Simulation summary

* tetragonal Y2ScZn3 in No. 123: BEEF-vdW formation energy -0.37 eV per atom